First-principles data

DD-PBE0 on HSE06 geometries run on zinc-blende GaAs, Ga-site Zr (Zr(Ga)), charge 0, spin 1/2, about D2 symmetry, nucleus: As with 4 Ga at 2.44 to 2.45 Å, 6.22 Å from the atom with the most spin, mean of 4 alike (remark: the isotropic part lacks core polarization) finished: A_iso(⁷⁵As) = 10.6 MHz, ⁷⁵As anisotropic HFCC (A∥ − A_iso)/2 = 1.01 MHz
harmonic transition-state theory on r2SCAN+rVV10//rev-vdW-DF2 run on the reaction CHC(O)CHC(O)O* + O* → CC(O)CHC(O)O* + OH* on Rh(100) (remark: the same calculation in rev-vdW-DF2 missed its lab check on barriers) finished: common logarithm of the rate constant of the forward reaction in s⁻¹ per site, at 200 °C and unit coverages = 1.2, common logarithm of the rate constant of the forward reaction in s⁻¹ per site, at 300 °C and unit coverages = 3.2, common logarithm of the rate constant of the forward reaction in s⁻¹ per site, at 400 °C and unit coverages = 4.6, base-10 logarithm of the per-site reverse rate constant in s⁻¹ at 300 °C and unit coverages = 2.7
DD-PBE0 on HSE06 geometries run on 4H-SiC (space group P63mc), O on C's site next to Sc on Si's site, 4H polytype, charge 0, spin 1/2, on the hexagonal site of C and the quasi-cubic site of Si, about C1 symmetry, nucleus: Si with 4 C at 1.83 to 1.90 Å, 3.06 Å from the atom with the most spin finished: net spin within the atom's Voronoi cell = 0.011 electrons
harmonic transition-state theory on RPBE//rev-vdW-DF2 run on SiH2Cl2* → SiH2Cl* + Cl* step on Co/Si-terminated CoSi(100) carrying 1.3 preadsorbed N,N'-diisopropylacetamidinate (iPr-amd) ligands per nm², 1.56 nm² cell, iPr-amd: N,N'-diisopropylacetamidinate (remark: it may split as it lands; the barrier may be too high, as the path starts above the reactants' lowest state) finished: log10(k1/s⁻¹), forward step, T = 200 °C = 6.2, log10(k1/s⁻¹), forward step, T = 300 °C = 7.4, log10(k1/s⁻¹), forward step, T = 400 °C = 8.2
PBEsol on HSE06 geometries run on cubic Y2O3 (space group Ia-3), Ca–Ca complex (Ca(Y)–Ca(Y)), charge -1, spin 1/2, on the Y site with 6 O at a mean 2.28 Å and the Y site with 6 O at a mean 2.28 Å, about C1 symmetry, nucleus: Y with 6 O at 2.25 to 2.29 Å, 2.29 Å from the atom with the most spin (remark: this charge is never the stable one; the isotropic part lacks core polarization) finished: ⁸⁹Y isotropic hyperfine coupling constant = 6.30 MHz, ⁸⁹Y dipolar hyperfine coupling constant T (A∥ = A_iso + 2T) = 0.16 MHz
r2SCAN + harmonic transition-state theory run on added fluorine atom in amorphous Ta36Si14N50, mean over cells, no tunneling (remark: not checked against measurements; a cell of the glass isn't fully settled; the settled glass's own saddles weren't calculated, which makes the barrier unsure; a most stable site has a host atom moved to another place, and a lower one may have been missed; for H in metallic glasses such barriers are mostly above the measured ones; a learned potential made the glass; may be off by several orders of magnitude) finished: log₁₀ D (D in m²/s) at 25 °C = -53.5, log₁₀ D (D in m²/s) at 100 °C = -44.1, log₁₀ D (D in m²/s) at 400 °C = -27.5
RPBE//rev-vdW-DF2 run on the reaction CH2CHCHCH2* → CH2CHCHCH* + H* on Si-terminated hexagonal MoSi2(10-11) finished: transition-state energy relative to the adsorbed reactant = 0.92 eV, ETS relative to the gas-phase reactant = 0.33 eV
r2SCAN ΔSCF on r2SCAN+rVV10 geometries run on bare monoclinic HfO2(001), surface Hf atom (bonded to 6 O; 0.9 Å below the adsorbate-free surface's top heavy atom) beside intact adsorbed hexafluorobutadiene, coverage 0.95 per nm² (remark: its lab check passed, but had no case like this; the surface is metastable, as it has a lower form; its calibration, in a metal, may not carry over; at best metastable, as a reacted form is lower; a bond of the surface opens; less sure for a transition metal in a compound) finished: Hf 4f7/2 binding energy (referenced to the vacuum level of the adsorbate-free surface, calibrated to one measured line) = 22.14 eV
LAK on r2SCAN geometries run on amorphous In-Ga-Zn oxide (In:Ga:Zn = 1:2:1), O atom (bonded to 1 In, 2 Ga and 1 Zn; 3.93 Å from the defect) at interstitial H (charge +1; as a hydroxyl; nearest metals Ga at 2.4 Å, Ga at 2.5 Å, Zn at 2.9 Å, In at 3.1 Å and Ga at 3.2 Å) (remark: such values missed their lab check; a learned potential made the glass) finished: ¹⁷O quadrupolar coupling constant C_Q = -1.96 MHz
LAK on r2SCAN geometries run on CdTe (F-43m) with Sb on 6.25% of the Te sites (9.0×10²⁰ cm⁻³), periodic array of neutral dopants, at the undoped r2SCAN+rVV10 lattice, no spin-orbit coupling (remark: the same calculation in HSE06 missed its lab check) finished: computed hole-induced band gap change in the pristine host (jellium model, equal carrier density) = 0.014 eV, blue shift of the absorption edge of the undoped host at the same hole concentration in jellium = 0.385 eV, Drude effective mass of the pure host with as many valence-band holes on a homogeneous negative background = 0.649 m₀, unscreened intraband plasma energy ħω_p of the undoped host cell charged with an equal number of holes in jellium = 1.39 eV
HSE06 ΔSCF on r2SCAN+rVV10 geometries run on AlN(10-10) with 1 ML of NH2 on Al and 1 ML of H on N (1 ML = one per top-layer atom of that element), C atom (in C9H24HfN3; bonded to 3 H and N; one of 3 alike) of the adsorbed product of the step N-H* + Hf(NEtMe)4 → N-Hf(NEtMe)3* + HNEtMe, coverage 1.08 per nm² (remark: not checked against measurements; the product may have lower forms) finished: core-level shift of C 1s, referenced to C bonded to 3 H and N in isolated Hf(NEtMe)4, mean of 4 such atoms = -1.58 eV
hybrid DFT (HSE06) run on O vacancy with added 2 H near the interface of SiO2 on Si(001) (model 2), 0.8 Å into the Si from interface 1 (remark: one site in one model; not checked against measurements) finished: E_bind(2 H) referenced to free atoms, positive for binding, q = 0 for both initial and final states = 4.52 eV, binding energy relative to 2 atomic H (positive if bound), EF = 0 at the Si VBM = 4.52 eV, binding energy vs. 2 free H atoms (bound if > 0), Fermi energy at the centre of the Si gap = 4.52 eV, energy released on binding 2 free H atoms, EF = E_CBM of Si = 4.52 eV
HSE06 on r2SCAN geometries run on In-Ga-Zn oxide (amorphous, 2:3:1 metal atomic ratio), O atom (bonded to 1 In, 1 Ga and 1 Zn at 1.86 to 2.10 Å), defect-free, quenched sample 8 (remark: such values missed their lab check; a learned potential made the glass) finished: ¹⁷O quadrupolar coupling constant C_Q = 4.80 MHz
LC-ωPBE-D3(BJ)/SMD//B3LYP-D4 run on acid hydrolysis of the Si–N bond in the silicon nitride cluster model Si(NH2)2(OH)-NHSiH3 by H3O⁺ in aqueous solution, 4 further explicit waters, etchant at 1 mol/L, associative path (remark: this method missed its lab check; probably overstates the barrier, as another protonated group would leave first; ωB97M-V's Si-N barriers are far below those from measured etch rates) finished: Gibbs free energy barrier at 25 °C (largest rise from the reactants or any preceding minimum) = 59.5 kJ/mol, log10(k_Eyring/s⁻¹) per bond at 25 °C with 1 mol/L etchant = 2.4
PBEsol ΔSCF on r2SCAN+rVV10 geometries run on hydroxyl-covered anatase TiO2(001) with a terminal OH density of 4.7 × 10¹⁴ cm⁻², Ti atom (in C6H18N3O3Ti; bonded to 3 N, and to O of the surface) of the adsorbed product of the step O-Ti(NMe2)3* + O3 → O-Ti(NMe2)2(NMeCH2-OOOH)* (earlier: Ti(NMe2)4 binds at O-H and loses NMe2 as HNMe2), coverage 0.78 per nm² (remark: its lab check passed, but had no case like this; the real surface's full reconstruction is left out; the product may have lower forms; less sure for a transition metal in a compound) finished: Ti 2p3/2 binding energy shift relative to the substrate peak = -1.92 eV
harmonic transition-state theory on r2SCAN+rVV10//rev-vdW-DF2 run on the reaction HfNBr* → HfBr* + N* on Hf/N-terminated HfN(100) (remark: the same calculation in rev-vdW-DF2 missed its lab check on barriers) finished: log10(k1/s⁻¹), forward step, T = 200 °C = -23.1, log10(k1/s⁻¹), forward step, T = 300 °C = -16.9, log10(k1/s⁻¹), forward step, T = 400 °C = -12.5, base-10 logarithm of the per-site reverse rate constant in s⁻¹ at 300 °C and unit coverages = 7.6